Computed values

Formula  Space group  System  Theory  Remark  Electron effective mass [m_e]
Mg3Zn3S4Se2  P3m1  +2% uniaxial strain along [1-100]  DFT (PBEsol)  -  0.18
CsMnBr3  P6_3/mmc  (0001) plane strained biaxially by +2%  HSE06 hybrid DFT  not the ground state  1.11
Cs2GaH4F  P4/mmm  -  mTASK  -  0.53
He  Im-3m  at 2 GPa  HSE06+D3  -  1.01
Ag5Se2Cl  C2/m  +1.6% biaxial strain in the (001) plane  DFT (PBEsol)  doubtful: it relaxed to a cell whose proportions differ from the given one's by over 8%  0.21
BiS2  C2/m  -  MGGAC  -  0.32
CuGaSiTe4  I-4  on the lattice of CuInSiTe4  rSCAN  -  0.23
CaF2  Fm-3m  +3% biaxial strain in the (110) plane, other dimensions held  SCAN+rVV10  -  0.56